Formula  Symmetry  System  Theory  Result
NiW$_{3}$  Fm$\bar{3}$m  at the lattice parameters of TaW$_{3}$  PBEsol  density of states within about 0.2 eV of the Fermi level 1.079 states/eV per atom; mean Fermi velocity 1.981 10⁵ m/s; largest spin moment on one atom 0.000 μB
LaY  P$\bar{6}$m2  +2.4% (0001) biaxial strain  LDA  density of states within about 0.2 eV of the Fermi level 1.772 states/eV per atom; mean Fermi velocity 2.876 10⁵ m/s; mean in-plane stress, positive in tension 1.556 GPa
PbSi$_{3}$  P$\bar{4}$m2  at the lattice parameters of GeSi$_{3}$  PBE  density of states within about 0.2 eV of the Fermi level 0.060 states/eV per atom
CoNi2Si  Fm-3m  -  PBEsol  density of states within about 0.2 eV of the Fermi level 1.245 states/eV per atom; mean Fermi velocity 2.169 10⁵ m/s; spin polarisation near the Fermi level -52.94 %; largest spin moment on one atom 1.048 μB